rev-vdW-DF2 predicts that Tl₃AgAl₂F₁₀ in Pmm2 (remark: doubtful: the cell and its end members may not have kept one structure) has an energy of mixing from Tl2AlF5 and Ag2AlF5 in the I4mm structure of 8.685 meV/atom.